DFT results

| formula | system | theory | remark | Gibbs energy barrier at 25 °C (largest rise from the reactants or any minimum reached first) [kJ/mol] | log10 of the Eyring rate per bond in s⁻¹ (25 °C, 1 mol/L of etchant) |
|---|---|---|---|---|---|
| the aqueous cleavage of the Si-O bond of Si(OH)2-O in the ring Si(OH)2O(Si(OH)2O)2 (a cluster model of strained SiO2) by OH⁻ | 3 further explicit waters, etchant at 1 mol/L, associative path | ωB97M-V/C-PCM//B3LYP-D4 | this method missed its lab check | 61.2 | 2.1 |